First-principles data

Within DFT (r2SCAN), Na4CeDy3S8 (R-3m) is found to have a net moment μ<sub>net</sub> not counting the dysprosium 4f electrons of 1 μB per formula unit and a magnetization excluding the Dy 4f moments of 0.031 T.
GdDyS<sub>2</sub>Cl<sub>2</sub> (Pmm2, No. 25) was studied in r²SCAN+rVV10, where its net moment μ<sub>net</sub> not counting the dysprosium 4f electrons equals 0.00 μB per formula unit.